First-principles data

Crystal	Symmetry	Functional	Hyperbolic bandwidth [eV]	Average imaginary part of the interband relative permittivity (800–2500 nm)
SrInSnBi	Pmmm, no. 47	r2SCAN+rVV10	0.00	47
Ni5Ga2Ge	I4/mmm, no. 139	DFT-r2SCAN	0.00	53